## V_As–2F complex near the Al2O3/As-terminated GaAs(001) interface, distance from interface 1 0.7 Å, within GaAs, upper (001) face ending in As and adjoining Al2O3
HISS results
remark: one site in one model; a metastable level in HSE06; the same calculation in HSE06 missed its lab check
transition level above valence band of GaAs (0/-1): 0.93 eV